Calculated properties

Compound & Symmetry & System & Functional & Remark & ΔE$_{f}$ [eV] \\
\hline
intermetallic Pt$_{3}$Pd$_{13}$ & Amm2 & $\mathrm{v_{Pd}}^{×}$ (site 4 of 7), Pd-rich limit, 32-atom supercell & r2SCAN meta-GGA & - & 1.28 \\
ordered In$_{0.1}$Al$_{0.9}$Sb & P1 & $\mathrm{v_{Al}}^{×}$ (site 3 of 9), vs. pure elements, 40 atoms/cell & MS0 & doubtful: it includes the strain energy of another functional's geometry & 3.16 \\